Calculated properties

a free-standing (112) slab of tetragonal (P42/nmc) Hf0.5Zr0.5O2 with 12 cation layers (3.6 x 3.6 x 5.2 Å reference cell for hkl, interleaved Hf and Zr planes, uncovered surfaces) was studied in r2SCAN+rVV10 (remark: not checked against measurements; it may have no barrier to the lower form; only metastable; the k-mesh can miss a band edge), where its average ionization potential of the two surfaces equals 6.51 eV, its E_vac − E_CBM averaged over both faces equals 2.41 eV and its calculated band-gap energy (counting any surface states) equals 4.10 eV. Within HSE06 on r2SCAN+rVV10 geometries, a polar o-phase (Pca21) ZrO2 (101) film with 4 layers of metal ions and vacuum on both sides (polar axis ∥ c, adsorbate-free) (remark: not checked against measurements; the k-mesh can miss a band edge) is found to have an ionisation energy of the positively polarised face of 5.96 eV, an ionisation energy I of the surface with negative bound charge of 7.01 eV, an EA (positive polar face) of 1.69 eV, an EA of the negatively polarized surface of 2.74 eV and a calculated band-gap energy (counting any surface states) of 4.27 eV. Within one-shot HSE06 on r2SCAN+rVV10 orbitals and geometries, a polar o-phase (Pca21) HfO2 (011) film with 8 layers of metal ions and vacuum on both sides (bulk P along [001], 2 surface oxygen per face per 37 Å² cell replaced, each by 2 fluorine atoms) (remark: this method missed its lab check; the k-mesh can miss a band edge) is found to have an ionization energy (IE) from the bulk VBM at the face with positive polarization charge of 9.56 eV and a bulk-based ionization potential (IP) of the negative polar face of 11.50 eV.